orthorhombic nickel germanide(100) surface, 7.9 Å thin film / LDA / workfunction 4.62 eV
ordered In0.2Al0.8Sb [Cm, no. 8], Ti_Al (site 3 of 4), 1-in-12 replacement / HSE06 (remark: doubtful) / theoretical largest energy gap near the Fermi level 0.799 eV
AuAg3 [Cmmm, no. 65], neutral Ag_Au, 32 atoms per supercell / AM05 (remark: doubtful) / electronic DOS in a window of about ±0.4 eV centered on the Fermi energy 0.246 states/eV per atom
CaF2-type cobalt disilicide / LDA / electronic DOS in a window of about ±0.2 eV centered on the Fermi energy 0.350 states/eV per atom / average vF 7.397 10⁵ m/s
Th2S3-type titanium(III) oxide(001) surface [Pnma, no. 62], 12.3 Å thin film / AM05 / workfunction 3.19 eV; vs experiment: Ti2O3 (R-3c): work function = 3.9 eV (single crystal, (10-12) face, UHV cleaved)
HfW5N6 [P-31m], (10-10) surface, 13.0 Å film / SevenNet-l3i5 (machine-learned potential) / surface formation energy 2.02 J m⁻²
nickel diarsenide [Fm-3m, no. 225] / PW91 / electronic DOS in a window of about ±0.2 eV centered on the Fermi energy 0.292 states/eV per atom
InAlP2 [P3m1], (11-20) surface, 18.0 Å film / PBEsol / average distance from each atom to its closest neighbor 2.399 Å / extent of the slab's atomic coordinates along the surface normal 16.72 Å / shortest interatomic contact 2.317 Å
Sc2Ge2S5 [P-3m1, no. 164] / LDA / c44 19.34 GPa
ordered Mg0.25Cd0.5Zn0.25Se [I-4, no. 82] / r2SCAN+D3(BJ) / total (electronic + ionic) dielectric constant 8.8
NaLiAsPN4(100) surface [I-4, no. 82], 4.9 Å thin film / PBEsol / electron affinity (EA) 1.98 eV
germanium nitride [I-43d, no. 220], Hf_Ge, 1-in-12 replacement / PBE (remark: doubtful: it includes the strain energy of another functional's geometry) / substitution energy -3.54 eV
SnGeSi10 [Cm, no. 8], neutral Ge_i, supercell size: 36 atoms, reference: pure elements / PBEsol (remark: doubtful) / formation enthalpy 2.86 eV
Ta3Ru5B2 [P4/mbm, no. 127], Ti_Ta (8-fold site), 1-in-12 replacement / PBE / a 9.412 Å / lattice parameter c 3.013 Å / average bond length at the dopant site (8 nearest neighbors) 2.620 Å / per-atom volume change ΔV/V0 -0.585 %
ordered Hg0.5Zn0.5S [R3m, no. 160] / Stillinger-Weber (force field) / volume 22.3 Å³/atom
HfSnS4 [Imma, no. 74] / PET-OMAD-S (machine-learned potential) / G_Hill 28.76 GPa / modulus of elasticity (Hill average) 70.63 GPa / νH 0.228 / longitudinal acoustic velocity (polycrystalline average) 3.964 km/s / transverse sound velocity vt of the polycrystalline aggregate 2.353 km/s / elastic Debye temperature θD 274.1 K